Computed values

formula & functional & E_B [meV] & freeze-out temperature [K] \\
\hline
Ga-doped Si (7×10¹³ cm⁻³) under +0.42% strain & VASP (PBEsol) & 41.4 & 58.0 \\